With r2SCAN, we obtain for Ba3Sr4Ca [Immm] an electric field gradient V_zz at Ca of -0.16 ×10²¹ V/m², an EFG asymmetry parameter η at the Ca site of 0.17, a Ca NQCC (absolute value) of 0.157 MHz and a highest-frequency Ca NQR line of 0.033 MHz.